Simulation summary

Fe hopping between interstitial positions in Ti5Si3 (P63/mcm) was studied in RPBE on r2SCAN geometries, where its magnetic moment of Fe (at the transition state) equals 1.09 μB.
Fe on Nb's site at the top of the slip by 1/2[1-11] on (110) in Nb (Im-3m) was studied in DFT (r2SCAN), where its magnetic moment of Fe (on the site nearest the fault plane) equals 2.34 μB and its magnetic moment of Fe (far from the fault) equals 2.13 μB.